MgSnTe2 [R-3m] / r²SCAN+rVV10 / density: 5.67 g/cm³ / cohesive energy: 3.18 eV/atom / states at Fermi level: 0.023 per eV per atom